First-principles data

monoclinic HfO2, O self-interstitial (O_i), charge -1, spin 1/2, about C1 symmetry, nucleus: O with 3 Hf at 2.04 to 2.14 Å, 2.51 Å from the atom with the most spin by r2SCAN on HSE06 geometries (remark: this charge is never the stable one; in a test radical the isotropic part was over 25% off the all-electron value) => ¹⁷O isotropic hyperfine coupling constant -10.6 MHz, anisotropic part b of the ¹⁷O hyperfine interaction (A∥ = a_iso + 2b) -6.91 MHz
α-Al2O3, pair made of C substituting for O and a missing O atom (C_O–v_O), charge -1, spin 1/2, about C1 symmetry, nucleus: O with 4 Al at 1.86 to 1.97 Å, 1.97 Å from the atom with the most spin by DD-PBE0 on HSE06 geometries => ¹⁷O isotropic hyperfine coupling constant -22.2 MHz, anisotropic part b of the ¹⁷O hyperfine interaction (A∥ = a_iso + 2b) -4.35 MHz, ¹⁷O CQ 2.11 MHz, net unpaired spin inside the atomic Voronoi polyhedron 0.035 electrons
α-quartz SiO2 (P3221, #154), pair made of Ge substituting for Si and P substituting for Si (Ge_Si–P_Si), charge 0, spin 1/2, about C1 symmetry, nucleus: O with 1 Si at 1.61 Å and 1 Ge at 1.83 Å, 1.83 Å from the atom with the most spin by HSE (remark: this charge is never the stable one) => ¹⁷O isotropic hyperfine coupling constant -92.4 MHz, anisotropic part b of the ¹⁷O hyperfine interaction (A∥ = a_iso + 2b) -30.9 MHz, net unpaired spin inside the atomic Voronoi polyhedron 0.178 electrons, integrated s spin density inside the atomic PAW sphere 0.011 electrons, spin-up minus spin-down p occupation in the atom's PAW sphere 0.147 electrons